{"formula": "ring cleavage of surface-bound cyclo[CH(O)CHCHCHCH] to give the open-chain species CHCHCHCHCHO* on Ir(111)", "xc": "RPBE//rev-vdW-DF2", "energy barrier for the surface reaction from the adsorbed initial state [eV]": 0.78}
{"formula": "gas-phase reaction TiCp2H2 → TiCp2H + H", "xc": "a collision-limit estimate on PBE0-D3(BJ)", "remark": "not checked against measurements", "log10(k∞,max/s⁻¹) at 200 °C": -6.5, "log10(k∞,max/s⁻¹) at 300 °C": -2.5, "log10(k∞,max/s⁻¹) at 400 °C": 0.3}